First-principles data

Within TASK, W on Ga's site near the interface of amorphous SiO2 on amorphous InGaZnO4 (model 2) (4.0 Å into the amorphous InGaZnO4 from interface 1) (remark: one site in one model; shallow levels aren't counted; includes a wider rearrangement of the stack) is found to have a charge state stable throughout the band gap of amorphous InGaZnO4 of 3 e.

indium substituting for aluminum near the interface of amorphous Al2O3 on amorphous InGaZnO4 (0.8 Å into the amorphous Al2O3 from interface 1, at a site bonded to 4 O) was studied in HISS (remark: one site in one model; shallow levels aren't counted), where its charge state stable throughout the band gap of amorphous InGaZnO4 equals 0.00 e.

Within TASK, tin substituting for gallium near the interface of amorphous HfO2 on amorphous InGaZnO4 (3.3 Å into the amorphous InGaZnO4 from interface 1, at a site bonded to 4 O) (remark: one site in one model; shallow levels aren't counted; includes a wider rearrangement of the stack) is found to have a charge state stable throughout the band gap of amorphous InGaZnO4 of 1 e.